Simulation summary

At the LDA level, silicon incorporated on the gallium sublattice (11-fold site) in Ga4Mg7 (P-6m2) (1 of 12 replaced) (remark: doubtful: the cell isn't fully relaxed) shows a substitution energy E_sub of 0.39 eV.
At the GGA-PBEsol level, tin incorporated on the gallium sublattice (site 3 of 4) in AsGa2P (P1) (biaxially strained by +2% in the (010) plane ({110} in cubic notation), substituted fraction 1/16) (remark: doubtful) shows a substitution energy E_sub of 1.32 eV.
At the AM05 level, lead incorporated on the aluminum sublattice in elpasolite-type AlF6NaRb2 (1 of 4 replaced) (remark: doubtful: it includes the strain energy of another functional's geometry) shows a substitution energy E_sub of 7.08 eV.
At the vdW-DF3-opt2 level, bismuth incorporated on the indium sublattice in In3Te4 (P-43m) (1 of 12 replaced) (remark: doubtful: it includes the strain energy of another functional's geometry) shows a substitution energy E_sub of 0.62 eV.
According to LDA, cobalt incorporated on the iron sublattice in Al3FeSi2 (I4cm) (1 of 4 replaced) (remark: doubtful) has a substitution energy E_sub of 0.07 eV.
According to PET-OMat-S (machine-learned potential), Ni substituting for Co (site 1 of 2) in Mn2IrCo2PtAl2 (P-4m2) (1 in 8) has a substitution energy E_sub of -0.05 eV.
At the PET-MAD-S 1.6 (machine-learned potential) level, zirconium incorporated on the barium sublattice in BaCuSn (P4/nmm) (1 of 8 replaced) shows a substitution energy E_sub of 0.50 eV.
According to SevenNet-0 (machine-learned potential), arsenic incorporated on the silicon sublattice (site 2 of 7) in CSi7 (Pm) (1 of 28 replaced) has a substitution energy E_sub of 0.08 eV.
According to r2SCAN+SOC, aluminum incorporated on the silicon sublattice (site 5 of 5) in Ge2Si5Sn5 (P3m1) (1 of 15 replaced) (remark: doubtful: it includes the strain energy of another functional's geometry) has a substitution energy E_sub of -0.42 eV.
At the GGA-PBEsol level, sulfur incorporated on the nitrogen sublattice in InN2Zr3 (P63/mmc) (1 of 12 replaced) shows a substitution energy E_sub of 1.43 eV.
According to r2SCAN+D3(BJ)+SOC, Cl substituting for S (site 4 of 6) in ScSb3S6 (P21/m) (1 in 24) (remark: doubtful: it includes the strain energy of another functional's geometry) has a substitution energy E_sub of 0.19 eV.
According to MACE-MPA-0 (machine-learned potential), Bi substituting for Mo in W2MoTe6 (P-6m2) (1 in 4) (remark: doubtful: it includes the strain energy of another functional's geometry) has a substitution energy E_sub of 3.21 eV.
At the LDA level, Sn substituting for Ta in TaZnAl2 (P4/mmm) (1 in 8) (remark: doubtful: it includes the strain energy of another functional's geometry) shows a substitution energy E_sub of 2.20 eV.
At the r2SCAN+rVV10+SOC level, Mo substituting for Zr (8-fold site) in Zr5Pt3 (P63/mcm) (1 in 20) (remark: doubtful: it includes the strain energy of another functional's geometry) shows a substitution energy E_sub of 0.46 eV.
According to r²SCAN, Li substituting for Zn in Sr3Cu2Zn2Sb4 (P-3m1) (1 in 6) (remark: doubtful) has a substitution energy E_sub of -0.89 eV.
At the r2SCAN+rVV10 level, sulfur incorporated on the oxygen sublattice in O6PtRa2Sc (Fm-3m) (1 of 24 replaced) shows a substitution energy E_sub of 3.23 eV.
At the SOGGA level, indium incorporated on the tin sublattice in Ag4Ge2La3Sn2 (C2/m) (1 of 6 replaced) shows a substitution energy E_sub of 0.66 eV.
At the MACE-MPA-0 (machine-learned potential) level, aluminum incorporated on the zinc sublattice in RuZn4 (I4/m) (1 of 20 replaced) shows a substitution energy E_sub of -0.73 eV.
At the rMS-RPBEl level, tin incorporated on the aluminum sublattice in AlSi2Ta5 (Fmmm) (1 of 4 replaced) (remark: doubtful: it includes the strain energy of another functional's geometry) shows a substitution energy E_sub of 0.60 eV.
At the r²SCAN level, V substituting for Fe in FePt3 (P4/mmm) (1 in 8) (remark: doubtful) shows a substitution energy E_sub of -1.00 eV.
At the PET-OMat-S (machine-learned potential) level, Ni substituting for Cu in CsCu4S3 (P4/mmm) (1 in 16) shows a substitution energy E_sub of 0.14 eV.
At the GGA-PBEsol level, sodium incorporated on the zirconium sublattice in Al4C5Zr2 (R-3m) (1 of 6 replaced) shows a substitution energy E_sub of 6.47 eV.
According to r2SCAN+SOC, lutetium incorporated on the indium sublattice in chalcopyrite copper indium telluride (1 of 8 replaced) (remark: doubtful) has a substitution energy E_sub of -1.61 eV.
According to GGA-PBEsol, lithium incorporated on the copper sublattice in Cu2Sr2Zn (C2/m) (1 of 14 replaced) has a substitution energy E_sub of 0.15 eV.